Simulation summary

BaSrAu$_{2}$In$_{2}$ (P-3m1, no. 164)
functional: r²SCAN
imaginary part of the interband dielectric function at 3 eV: 3.1
imaginary part of the interband dielectric function at 5 eV: 5.6

Ca$_{5}$CuAu$_{2}$ (Pbam, no. 55)
functional: r²SCAN
imaginary part of the interband dielectric function at 3 eV: 1.8
imaginary part of the interband dielectric function at 5 eV: 4.1

LaMgNiGe$_{2}$ (P4/nmm, no. 129)
functional: r²SCAN
imaginary part of the interband dielectric function at 3 eV: 12
imaginary part of the interband dielectric function at 5 eV: 9.7

ZrMnPt$_{2}$ (I4/mmm, no. 139)
functional: r²SCAN
imaginary part of the interband dielectric function at 0.5 eV: 55
imaginary part of the interband dielectric function at 0.75 eV: 34
imaginary part of the interband dielectric function at 1 eV: 44
imaginary part of the interband dielectric function at 1.25 eV: 42
imaginary part of the interband dielectric function at 1.5 eV: 41
imaginary part of the interband dielectric function at 2 eV: 22

Sc$_{4}$O$_{5}$ (I4/m, no. 87)
functional: r²SCAN
imaginary part of the interband dielectric function at 3 eV: 0.57
imaginary part of the interband dielectric function at 5 eV: 0.66

Ca2RuIr3Ge4 (P-4m2)
functional: r²SCAN
imaginary part of the interband dielectric function at 3 eV: 9.5
imaginary part of the interband dielectric function at 5 eV: 5.9

YCu$_{2}$In$_{3}$ (P6/mmm, no. 191)
functional: r²SCAN
imaginary part of the interband dielectric function at 0.5 eV: 29
imaginary part of the interband dielectric function at 0.75 eV: 25
imaginary part of the interband dielectric function at 1 eV: 33
imaginary part of the interband dielectric function at 1.25 eV: 38
imaginary part of the interband dielectric function at 1.5 eV: 37
imaginary part of the interband dielectric function at 2 eV: 28

Y$_{2}$Zn$_{5}$Sn (Cmcm, no. 63)
functional: r²SCAN
imaginary part of the interband dielectric function at 3 eV: 17
imaginary part of the interband dielectric function at 5 eV: 7.9

Sr8P5Te (I-4)
functional: r²SCAN+rVV10
imaginary part of the interband dielectric function at 3 eV: 11
imaginary part of the interband dielectric function at 5 eV: 8.8

Y$_{4}$RhPd$_{3}$ (Pmm2, no. 25)
functional: r²SCAN
imaginary part of the interband dielectric function at 0.5 eV: 30
imaginary part of the interband dielectric function at 0.75 eV: 25
imaginary part of the interband dielectric function at 1 eV: 21
imaginary part of the interband dielectric function at 1.25 eV: 22
imaginary part of the interband dielectric function at 1.5 eV: 23
imaginary part of the interband dielectric function at 2 eV: 16

TiTaAuC (R3m, no. 160)
functional: r²SCAN
imaginary part of the interband dielectric function at 0.5 eV: 77
imaginary part of the interband dielectric function at 0.75 eV: 81
imaginary part of the interband dielectric function at 1 eV: 50
imaginary part of the interband dielectric function at 1.25 eV: 40
imaginary part of the interband dielectric function at 1.5 eV: 29
imaginary part of the interband dielectric function at 2 eV: 20

rubidium monophosphide (Pnma, no. 62)
functional: r²SCAN+rVV10
imaginary part of the interband dielectric function at 3 eV: 1.2
imaginary part of the interband dielectric function at 5 eV: 4.1

Mg$_{2}$PdBi (P4/mmm, no. 123)
functional: r²SCAN
imaginary part of the interband dielectric function at 0.5 eV: 92
imaginary part of the interband dielectric function at 0.75 eV: 66
imaginary part of the interband dielectric function at 1 eV: 36
imaginary part of the interband dielectric function at 1.25 eV: 33
imaginary part of the interband dielectric function at 1.5 eV: 24
imaginary part of the interband dielectric function at 2 eV: 9.1

cobalt monoboride (I4$_{1}$/amd, no. 141)
functional: r²SCAN
imaginary part of the interband dielectric function at 0.5 eV: 28
imaginary part of the interband dielectric function at 0.75 eV: 25
imaginary part of the interband dielectric function at 1 eV: 30
imaginary part of the interband dielectric function at 1.25 eV: 33
imaginary part of the interband dielectric function at 1.5 eV: 31
imaginary part of the interband dielectric function at 2 eV: 32

CaCu$_{6}$Ga$_{12}$ (R-3m, no. 166)
functional: r²SCAN
imaginary part of the interband dielectric function at 3 eV: 11
imaginary part of the interband dielectric function at 5 eV: 5.1

Y3ScPd12 (P4/mmm)
functional: r²SCAN
imaginary part of the interband dielectric function at 3 eV: 20
imaginary part of the interband dielectric function at 5 eV: 9.3

CaSb2 (P21/m)
functional: r²SCAN+rVV10
imaginary part of the interband dielectric function at 0.5 eV: 12
imaginary part of the interband dielectric function at 0.75 eV: 18
imaginary part of the interband dielectric function at 1 eV: 25
imaginary part of the interband dielectric function at 1.25 eV: 28
imaginary part of the interband dielectric function at 1.5 eV: 28
imaginary part of the interband dielectric function at 2 eV: 27

Ag$_{6}$Sn (R-3m, no. 166)
functional: r²SCAN
imaginary part of the interband dielectric function at 0.5 eV: 37
imaginary part of the interband dielectric function at 0.75 eV: 46
imaginary part of the interband dielectric function at 1 eV: 26
imaginary part of the interband dielectric function at 1.25 eV: 13
imaginary part of the interband dielectric function at 1.5 eV: 15
imaginary part of the interband dielectric function at 2 eV: 11

V2Mn3Ge2 (R3m)
functional: r²SCAN
imaginary part of the interband dielectric function at 0.5 eV: 42
imaginary part of the interband dielectric function at 0.75 eV: 27
imaginary part of the interband dielectric function at 1 eV: 21
imaginary part of the interband dielectric function at 1.25 eV: 22
imaginary part of the interband dielectric function at 1.5 eV: 18
imaginary part of the interband dielectric function at 2 eV: 23

Mg$_{8}$Rh$_{2}$Au (C2/m, no. 12)
functional: r²SCAN
imaginary part of the interband dielectric function at 0.5 eV: 75
imaginary part of the interband dielectric function at 0.75 eV: 60
imaginary part of the interband dielectric function at 1 eV: 33
imaginary part of the interband dielectric function at 1.25 eV: 26
imaginary part of the interband dielectric function at 1.5 eV: 19
imaginary part of the interband dielectric function at 2 eV: 16

Pt2SnBi3 (Pm)
functional: r²SCAN+rVV10
imaginary part of the interband dielectric function at 0.5 eV: 44
imaginary part of the interband dielectric function at 0.75 eV: 35
imaginary part of the interband dielectric function at 1 eV: 33
imaginary part of the interband dielectric function at 1.25 eV: 33
imaginary part of the interband dielectric function at 1.5 eV: 33
imaginary part of the interband dielectric function at 2 eV: 29

Ti6Bi2As (P-62m)
functional: r²SCAN
imaginary part of the interband dielectric function at 3 eV: 14
imaginary part of the interband dielectric function at 5 eV: 11

SrHf$_{4}$S$_{8}$ (C2/m, no. 12)
functional: r²SCAN+rVV10
imaginary part of the interband dielectric function at 3 eV: 8.5
imaginary part of the interband dielectric function at 5 eV: 2.9

Y$_{3}$NbAl$_{8}$ (R3m, no. 160)
functional: r²SCAN
imaginary part of the interband dielectric function at 0.5 eV: 56
imaginary part of the interband dielectric function at 0.75 eV: 46
imaginary part of the interband dielectric function at 1 eV: 32
imaginary part of the interband dielectric function at 1.25 eV: 33
imaginary part of the interband dielectric function at 1.5 eV: 35
imaginary part of the interband dielectric function at 2 eV: 30